{"compound": "Al5GaN6", "space_group": "#187", "method": "PET-OMat-S (machine-learned potential)", "energy of formation [eV per atom]": -1.16}
{"compound": "Na2GeO3", "space_group": "#36", "method": "r²SCAN", "remark": "doubtful: it includes the strain energy of another functional's geometry", "energy of formation [eV per atom]": -1.97}